Computed values

r2SCAN+rVV10 predicts that Ti 5-atom cluster on the bare (001) face of tetragonal W2N (β-Mo2N-type) (unreacted with the surface) (remark: this method missed its lab check; a larger cell may hold a lower, longer shape; rests on an intact structure that is metastable against reacting with the surface; the slab's magnetism may be an artefact; the surface is metastable, as it has a lower form) has an energy of the heaped or upright form less the flat-lying form of 1.16 eV.

ωB97M-V//ωB97X-D3(BJ) gives the gas-phase dissociation Ru(acac)(CO) → Ru(acac) + CO (acac: acetylacetonato) (remark: not checked against measurements; far from the other functionals; a ground state's spin is unsure) a bond dissociation energy at 0 K of 2.25 eV.

r2SCAN ΔSCF on r2SCAN+rVV10 geometries gives a Co atom (in a molecule with no bond to the surface; bonded to 7 C) of intact adsorbed CoCp(CO)2 on hydroxylated α-cristobalite SiO2(101) (single silanols, 4.9 OH/nm²) (coverage 0.61 per nm²) (remark: not checked against measurements; less sure for a transition metal in a compound) a core-level Co 2p3/2 binding-energy shift (relative to Co bonded to 7 C in gaseous CoCp(CO)2) of 0.38 eV, an initial-state part of the Co 2p3/2 shift (relative to Co bonded to 7 C in gaseous CoCp(CO)2) of 1.10 eV and a final-state (screening) part of the Co 2p3/2 shift (relative to Co bonded to 7 C in gaseous CoCp(CO)2) of -0.72 eV.

LC-ωPBE-D3(BJ)/SMD//B3LYP-D4 predicts that the oxidation of the Ge-Sn bond in the GeSn cluster model GeH2(OH)-SnH3 by aqueous peracetic acid (3 further explicit waters, etchant at 1 mol/L, one-step oxidation) (remark: this method missed its lab check) has a Gibbs energy of the reactant complex relative to the separated reactants (25 °C) of 13.1 kJ/mol, a Gibbs energy of the transition state relative to the separated reactants (Ge-O forms, Sn-O forms, Ge-Sn breaks and O-O breaks, 25 °C) of 146.9 kJ/mol and a Gibbs energy of the product complex relative to the separated reactants (25 °C) of -374.5 kJ/mol.

DFT (r2SCAN) predicts that a vacancy of O next to a vacancy of O in α-quartz GeO2 (P3121) (in its lowest form at each charge) (remark: the supercell may bias an open shell's anisotropy; not checked against measurements) has a slope of the formation energy with tensile biaxial strain in the (001) plane (charge -1, Fermi level at the valence band top) of -3 meV/%, a slope of the formation energy with tensile strain under uniaxial stress along [100] (charge -1, Fermi level at the valence band top, minimum over orientations) of -3 meV/% and a slope of the formation energy with tensile strain under uniaxial stress along [100] (charge -1, Fermi level at the valence band top, maximum over orientations) of 2 meV/%.

r2SCAN+rVV10 gives polar orthorhombic (Pca21) HfO2 with Fe on 12.5% of the cation sites and compensating vacancies on 3.12% of the O sites (stress-free, one quasi-random Hf28Fe4O62 cell, uniform polarization reversal with the polar and spacer layers swapping roles) (remark: not checked against measurements; the band's highest image may be no saddle; an electronic state is unsure; another path to the same state is lower) a switching barrier of 118.0 meV per formula unit.

DFT-PBEsol gives ScPd (No. 221) (r2SCAN structure) a product ρλ of resistivity and mean free path (constant mean free path) of 7.80 ×10⁻¹⁶ Ω m².

DFT (r2SCAN) predicts that the (0001) surface of ZrB2 (P6/mmm) (AlB2-type structure, 17.8 Å slab, relaxed in the 1×1 cell, cut between atomic planes 1.78 Å apart, with Zr outermost on one side and B on the other, on the side cut with B outermost, for the outermost B atom) (remark: r2SCAN probably overstates the clean faces' magnetism) has an outward displacement from the bulk site of -0.10 Å, a lateral displacement from the bulk site of 0.00 Å, a Bader charge of -0.45 e, a shortest B-B distance of 1.829 Å and an atomic magnetic moment of 0.06 μB.

transition-state theory on r2SCAN+rVV10 predicts that the reaction Si2H6(g) + H* → Si2H5* + H2(g) (exchange with a surface group; the molecule's Si atom gives one of its own H atoms to the leaving group, and takes the surface's) at a surface Si atom at a step's edge on H-covered Si(001)-2×1 with unrebonded SB steps (4.73 nm² cell) (remark: not checked against measurements) has a log10 of the rate constant of crossing the barrier in s⁻¹ (from the adsorbed state, 800 °C) of 4.1.

DFT (r2SCAN) gives an O atom (neighbours Ga at 1.89 Å (which has 4 O), In at 2.12 Å (5 O), In at 2.35 Å (7 O), In at 2.48 Å (6 O); 2.51 Å from the defect) at interstitial H (charge -1; as H on metal; nearest metals In at 1.8 Å, In at 1.9 Å, Ga at 2.8 Å, Ga at 3.2 Å and In at 3.5 Å) in amorphous In-Ga-O with In:Ga = 3:1 (remark: not checked against measurements; a learned potential made the glass; usually not the lowest form at this charge; without the cell's charged background, about 0.2 eV higher per unit of positive charge; with the core hole its sign may differ) an initial-state O 1s binding-energy shift (relative to its element's mean in the defect-free film) of -0.02 eV and an initial-state O 1s binding-energy shift (relative to the same atom without the defect) of -0.50 eV.

HSE06//r2SCAN+rVV10 predicts that the reaction HF(g) → HF(surface, split or whole) on rearranged form of bare monoclinic HfO2(001), after adsorbing 11.4 HF per nm² (1.05 nm² cell) (remark: not checked against measurements; a rebuilt layer, which a real surface needn't reach) has a mean reaction energy (from zero up to this coverage) of -1.49 eV and a mean reaction energy (from 8.5 per nm² up to this coverage) of -0.94 eV.

BEEF-vdW on rescaled rev-vdW-DF2 geometries predicts that Ru in place of one Ta atom 1.2 Å below the Si-terminated TaSi2(10-12) surface (remark: the same calculation in rev-vdW-DF2 missed its lab check on pure metals) has a substitution energy (Ru taken from solid Ru, Ta returned to solid Ta) of -0.01 eV and a segregation energy (from the like site 4.2 Å deep, negative if this site is favored) of -0.66 eV.